First-principles data

compound; space group; system; functional; remark; result
(101)-oriented YCoAl surface; Pnma, orthorhombic; -; the study of a molecule's splitting in DFT (RPBE, on a path from the gas that only a learned potential relaxed); on (101); dissociative adsorption barrier of gas-phase N2 (RPBE) 0.00 eV
(011)-oriented La2RuPtAl2 surface; Pmc21, orthorhombic; -; RPBE; on the LaRu side of (011), next to La and Ru; "dissociative adsorption barrier of gas-phase N2 (RPBE) 0.65 eV; RPBE activation energy for N2* dissociation 1.21 eV; transition-state energy ETS for dissociative adsorption of N2 with the RPBE functional 0.65 eV; RPBE energy of N2 fragments coadsorbed on neighboring sites -0.55 eV"
(001)-oriented CaCu3Al2 surface; Cmmm, orthorhombic; -; RPBE; on the CuAl2 side of (001), next to Al; dissociative adsorption barrier of gas-phase N2 (RPBE) 1.47 eV
(010)-oriented Sc2Ni2In surface; Cmmm, orthorhombic; -; RPBE; on the Sc side of (010), next to Ni and Sc; "dissociative adsorption barrier of gas-phase N2 (RPBE) 0.05 eV; RPBE activation energy for N2* dissociation 1.12 eV; transition-state energy ETS for dissociative adsorption of N2 with the RPBE functional 0.05 eV; RPBE energy of N2 fragments coadsorbed on neighboring sites -1.57 eV"
(010)-oriented CaEu2Ag2 surface; Cmmm, orthorhombic; -; RPBE; on the Ca side of (010), with the saddle 0.54 eV below the gas; dissociative adsorption barrier of gas-phase N2 (RPBE) 0.00 eV
(112)-oriented Sc2CoNi2Si surface; Cmcm, orthorhombic; -; RPBE; on (112), next to Co, Ni and Sc; "dissociative adsorption barrier of gas-phase N2 (RPBE) 0.48 eV; RPBE activation energy for N2* dissociation 1.13 eV; transition-state energy ETS for dissociative adsorption of N2 with the RPBE functional 0.48 eV; RPBE energy of N2 fragments coadsorbed on neighboring sites -0.32 eV"
(001)-oriented CaLaCo2Al4 surface; P21/m, monoclinic; -; RPBE; on (001), next to Al, Ca, Co and La; "dissociative adsorption barrier of gas-phase N2 (RPBE) 0.29 eV; RPBE activation energy for N2* dissociation 0.98 eV; transition-state energy ETS for dissociative adsorption of N2 with the RPBE functional 0.29 eV; RPBE energy of N2 fragments coadsorbed on neighboring sites -0.79 eV"
(001)-oriented NiRh3 surface; Cmcm, orthorhombic; -; RPBE; on (001), nearest to Ni and Rh; "dissociative adsorption barrier of gas-phase N2 (RPBE) 2.17 eV; RPBE activation energy for N2* dissociation 2.44 eV; transition-state energy ETS for dissociative adsorption of N2 with the RPBE functional 2.17 eV"
(10-11)-oriented Ca2Fe9Al8 surface; R-3m, rhombohedral; -; RPBE; on (10−11), next to Al, Ca and Fe; "dissociative adsorption barrier of gas-phase N2 (RPBE) 0.61 eV; RPBE activation energy for N2* dissociation 1.39 eV; transition-state energy ETS for dissociative adsorption of N2 with the RPBE functional 0.61 eV"
CaOs2B2; Fddd; (111) surface; RPBE; on (111), nearest to B and Os; "dissociative adsorption barrier of gas-phase N2 (RPBE) 0.46 eV; RPBE activation energy for N2* dissociation 1.66 eV; transition-state energy ETS for dissociative adsorption of N2 with the RPBE functional 0.46 eV; RPBE energy of N2 fragments coadsorbed on neighboring sites -1.19 eV"
(001)-oriented YThSi2 surface; C2/c, monoclinic; -; RPBE; on (001), with the saddle 0.06 eV below the gas; dissociative adsorption barrier of gas-phase N2 (RPBE) 0.00 eV